Q: What does optB88-vdW//rev-vdW-DF2 give for the surface reaction Ir(CH2CHCH2)* + O* ⟶ Ir(CH2CHCH)* + OH* on the Ir(100) slab (remark: this method puts whole depositions too far uphill)?
A: The reaction energy with each species adsorbed separately is -0.24 eV.

Q: What does optB88-vdW//rev-vdW-DF2 give for the reaction NiCl2* → NiCl* + Cl* on Al-terminated NiAl(100) (remark: this method puts whole depositions too far uphill)?
A: The reaction energy with each species adsorbed separately is -0.17 eV.

Task: estimate the optB88-vdW//rev-vdW-DF2 result for the CH2* → CH* + H* step on a η2-CuAl(001) slab with Al/Cu termination, Miller indices referred to axes b < c < a (remark: not checked against measurements).
Answer: reaction energy with each species adsorbed separately 0.49 eV

Task: estimate the rev-vdW-DF2//r²SCAN+rVV10 result for the etch step *RuF4 + *F → RuF5(g) (the Ru is an adatom, and takes F from the terrace) on RuAl(110) bearing 9.0 F per nm² on the terrace (periodic surface cell, 1.00 nm² in area) (remark: not checked against measurements; its electronic state is in doubt; other bonds change too; r2SCAN+rVV10's magnetism here may be an artefact; the initial surface has a lower form; the open-shell product is less sure).
Answer: energy change of reaction through to fully separated products 4.45 eV

Q: What does r²SCAN+rVV10 give for the reaction MoCl4* → MoCl3* + Cl* (further dissociation; following MoCl5 → MoCl4* + Cl*; the grafted Mo is bonded to four Ta of the surface) on unpassivated Ta(110) surface (slab model with a 1.23 nm² lateral cell) (remark: not checked against measurements; other bonds change too; the starting surface has a lower form)?
A: The reaction energy ΔE is -0.31 eV.

Q: What does optB88-vdW//rev-vdW-DF2 give for the reaction SiF3CH3* → SiF2CH3* + F* on Co/Si-terminated CoSi2(110) (remark: not checked against measurements)?
A: The reaction energy with each species adsorbed separately is -0.12 eV.

Task: estimate the rev-vdW-DF2 result for the reaction Ru(C2H5)Cp(CO)2* + O* → Ru(CH3CH)Cp(CO)2* + OH* on Ru(10-11) (remark: this method puts whole depositions too far uphill; an adsorbate's ring lies on the surface, and has nearly left its metal).
Answer: reaction energy with each species adsorbed separately -0.50 eV

Task: estimate the rev-vdW-DF2//r²SCAN+rVV10 result for the reaction O-H* + O-Ga(NMe2)2* → (O)2Ga(NMe2)* + HNMe2 (later ligand exchange; following O-H* + Ga(NMe2)3 → O-Ga(NMe2)2* + HNMe2; the grafted Ga is bonded to one O and one OH of the surface) on a-SiO2 surface with an areal OH density of 4.1 × 10¹⁴ cm⁻² (simulation box cross-sectional area: 1.45 nm2) (remark: not checked against measurements; one patch of a glass that a learned potential made; the starting surface has a lower form).
Answer: E(separated products) − E(initial state) 2.08 eV, reaction energy to the separated products, at the best site found 0.46 eV, reaction energy with the products still adsorbed -0.17 eV and ΔE_des (gaseous product) 2.24 eV

Q: What does optB88-vdW//rev-vdW-DF2 give for H loss from cyclo[CCCH2CHCCHCHCH]* to the surface, giving cyclo[CCCHCHCCHCHCH]* + H*, on Rh(100) (remark: not checked against measurements)?
A: The reaction energy with each species adsorbed separately is 0.13 eV.

Q: What does r²SCAN+rVV10//rev-vdW-DF2 give for the reaction TiCl4* + SiI3* → TiCl3* + SiClI3* on Si/Ti-terminated Ti5Si3(0001) (remark: this method puts whole depositions too far uphill; run without spin, with rev-vdW-DF2's change with spin added; the program warned about an electronic state; an adsorbed state has a lower form, perhaps behind a barrier; a pose with a barely broken bond is lower)?
A: The reaction energy with each species adsorbed separately is 1.40 eV.

Task: estimate the RPBE//r²SCAN+rVV10 result for the etch step *Ga + *NH2 + HF(g) + HF(g) → *Ga-F + HF(g) + NH3(g) (HF turning NH2 into NH3, with a second HF as the proton's relay) on GaN(10-10), with one NH2 on each top Ga and one H on each top N (0.99 nm² cell) (remark: not checked against measurements).
Answer: ΔE_rxn with reactants and products at infinite separation -1.08 eV, ΔE (separated reactants → adsorbed products) -1.30 eV and E_des (both gaseous products together) 0.22 eV

Task: estimate the PBE0-D3(BJ) on r²SCAN+rVV10 geometries result for the reaction Mg-O + NH3 → Mg-NH2 + H-O of one molecule with one Mg-O bond in CaMgSi2O6 (amorphous) (reacting bond 1.97 Å, picked for a low product, attacked Mg CN(O) = 4, leaving O CN = 1 Si + 2 Mg, angles to the bond 112°/125°) (remark: the same calculation in r2SCAN+rVV10 missed its lab check on reaction energies; a learned potential made the glass; other bonds change too; the search is unsure in glasses with a metal; the attacked bond doesn't fully break).
Answer: energy change on reaction, starting from the free gas and the gas-free glass (negative when favoured) 0.17 eV